{"formula": "Al₂AuSr", "sg": "Cmcm, no. 63", "xc": "r²SCAN", "interband ε2 (0.5 eV)": 66, "interband ε2 (0.75 eV)": 53, "interband ε2 (1 eV)": 38, "interband ε2 (1.25 eV)": 26, "interband ε2 (1.5 eV)": 19, "interband ε2 (2 eV)": 13}
{"formula": "CaPtBi2", "sg": "P4/nmm", "xc": "r²SCAN+rVV10", "interband ε2 (3 eV)": 7.8, "interband ε2 (5 eV)": 6.3}
{"formula": "Cr4Al3", "sg": "I4/mmm", "xc": "r²SCAN", "interband ε2 (0.5 eV)": 5.2, "interband ε2 (0.75 eV)": 15, "interband ε2 (1 eV)": 16, "interband ε2 (1.25 eV)": 23, "interband ε2 (1.5 eV)": 28, "interband ε2 (2 eV)": 27}
{"formula": "SnGaPdIrSr", "sg": "P4/nmm, no. 129", "xc": "r²SCAN", "interband ε2 (3 eV)": 7.4, "interband ε2 (5 eV)": 6.8}
{"formula": "La6Ge3TeS2", "sg": "C2/m", "xc": "r²SCAN+rVV10", "interband ε2 (3 eV)": 8.4, "interband ε2 (5 eV)": 8.1}
{"formula": "CaCuAu11", "sg": "C2/m", "xc": "r²SCAN", "interband ε2 (0.5 eV)": 93, "interband ε2 (0.75 eV)": 53, "interband ε2 (1 eV)": 37, "interband ε2 (1.25 eV)": 26, "interband ε2 (1.5 eV)": 17, "interband ε2 (2 eV)": 8.9}
{"formula": "Pt₄La₃Si₄", "sg": "Immm, no. 71", "xc": "r²SCAN", "interband ε2 (0.5 eV)": 68, "interband ε2 (0.75 eV)": 40, "interband ε2 (1 eV)": 24, "interband ε2 (1.25 eV)": 20, "interband ε2 (1.5 eV)": 15, "interband ε2 (2 eV)": 10}
{"formula": "ZnCu₂Ca₅", "sg": "I4/mcm, no. 140", "xc": "r²SCAN", "interband ε2 (0.5 eV)": 68, "interband ε2 (0.75 eV)": 47, "interband ε2 (1 eV)": 40, "interband ε2 (1.25 eV)": 21, "interband ε2 (1.5 eV)": 15, "interband ε2 (2 eV)": 8.1}
{"formula": "In₂Ti₃HfC₂", "sg": "P3m1, no. 156", "xc": "r²SCAN", "interband ε2 (3 eV)": 12, "interband ε2 (5 eV)": 12}
{"formula": "Ru₃MnV₄", "sg": "P4/mmm, no. 123", "xc": "r²SCAN", "interband ε2 (3 eV)": 32, "interband ε2 (5 eV)": 12}
{"formula": "Pd₂Mo₃N", "sg": "P4₁32, no. 213", "xc": "r²SCAN", "interband ε2 (0.5 eV)": 127, "interband ε2 (0.75 eV)": 68, "interband ε2 (1 eV)": 71, "interband ε2 (1.25 eV)": 55, "interband ε2 (1.5 eV)": 47, "interband ε2 (2 eV)": 43}
{"formula": "HfMoSb4", "sg": "Cm", "xc": "r²SCAN", "interband ε2 (3 eV)": 21, "interband ε2 (5 eV)": 14}
{"formula": "InHf₂P", "sg": "R3̄m, no. 166", "xc": "r²SCAN", "interband ε2 (3 eV)": 15, "interband ε2 (5 eV)": 8.8}
{"formula": "Al₃Ga₅Sr₂", "sg": "Ibam, no. 72", "xc": "r²SCAN", "interband ε2 (0.5 eV)": 45, "interband ε2 (0.75 eV)": 31, "interband ε2 (1 eV)": 20, "interband ε2 (1.25 eV)": 20, "interband ε2 (1.5 eV)": 24, "interband ε2 (2 eV)": 28}
{"formula": "In₂FeSc₆", "sg": "P6̄2m, no. 189", "xc": "r²SCAN", "interband ε2 (0.5 eV)": 42, "interband ε2 (0.75 eV)": 46, "interband ε2 (1 eV)": 35, "interband ε2 (1.25 eV)": 19, "interband ε2 (1.5 eV)": 19, "interband ε2 (2 eV)": 13}
{"formula": "AuPtMg₂", "sg": "P4/mmm, no. 123", "xc": "r²SCAN", "interband ε2 (0.5 eV)": 96, "interband ε2 (0.75 eV)": 56, "interband ε2 (1 eV)": 28, "interband ε2 (1.25 eV)": 21, "interband ε2 (1.5 eV)": 19, "interband ε2 (2 eV)": 14}
{"formula": "AuAgLa₂Si₂", "sg": "P6̄m2, no. 187", "xc": "r²SCAN", "interband ε2 (3 eV)": 12, "interband ε2 (5 eV)": 8.4}
{"formula": "Ga₅CoLi", "sg": "P4/mmm, no. 123", "xc": "r²SCAN", "interband ε2 (0.5 eV)": 85, "interband ε2 (0.75 eV)": 31, "interband ε2 (1 eV)": 24, "interband ε2 (1.25 eV)": 33, "interband ε2 (1.5 eV)": 42, "interband ε2 (2 eV)": 28}
{"formula": "RuMoTaTi", "sg": "P4mm, no. 99", "xc": "r²SCAN", "interband ε2 (0.5 eV)": 40, "interband ε2 (0.75 eV)": 35, "interband ε2 (1 eV)": 24, "interband ε2 (1.25 eV)": 24, "interband ε2 (1.5 eV)": 31, "interband ε2 (2 eV)": 34}
{"formula": "Nb₂Ta₃", "sg": "I4/mmm, no. 139", "xc": "r²SCAN", "interband ε2 (3 eV)": 18, "interband ε2 (5 eV)": 20}
{"formula": "Zn₄Au₃AgY₂", "sg": "P4̄m2, no. 115", "xc": "r²SCAN", "interband ε2 (3 eV)": 5.9, "interband ε2 (5 eV)": 6.8}
{"formula": "Al₃Ag", "sg": "P1̄, no. 2", "xc": "r²SCAN", "interband ε2 (0.5 eV)": 178, "interband ε2 (0.75 eV)": 91, "interband ε2 (1 eV)": 53, "interband ε2 (1.25 eV)": 36, "interband ε2 (1.5 eV)": 27, "interband ε2 (2 eV)": 23}
{"formula": "LaNiPdGa", "sg": "P-3m1", "xc": "r²SCAN", "interband ε2 (0.5 eV)": 79, "interband ε2 (0.75 eV)": 38, "interband ε2 (1 eV)": 23, "interband ε2 (1.25 eV)": 16, "interband ε2 (1.5 eV)": 14, "interband ε2 (2 eV)": 13}
{"formula": "Ir₄Sr₂Ge₃Sb", "sg": "P4̄m2, no. 115", "xc": "r²SCAN", "interband ε2 (3 eV)": 8.8, "interband ε2 (5 eV)": 6.1}